| formula | symmetry | method | E_f [eV per atom] |
|---|---|---|---|
| Ti2PtGa | I4/mmm | r2SCAN meta-GGA | -0.77 |
| Gd2Ti2O5Te2 | I4/mmm | r2SCAN meta-GGA | -2.89 |
| Sc2MoO6 | P42/mnm | r²SCAN+rVV10 | -3.11 |
| ScPdGa | Pnma | r2SCAN meta-GGA | -0.89 |
| 1T-hafnium diselenide | - | optB86b-vdW | -1.34 |
| Ca3Ga2P4 | C2/c | r2SCAN meta-GGA | -1.05 |
| Sc2TeS2 | Immm | r²SCAN+rVV10 | -1.93 |
| ScMoB4 | Immm | r2SCAN meta-GGA | -0.74 |